First-principles data

niobium disilicide (NbSi2) in P6_222, migration of the O interstitial, at the highest saddle for diffusion within the (001) plane, O next to 2 Si and 2 Nb | r2SCAN | vibrational energy ħω of O in the fixed host (lower of two modes across the path) 60 meV | vibrational energy ħω of O in the fixed host (higher of two modes across the path) 72 meV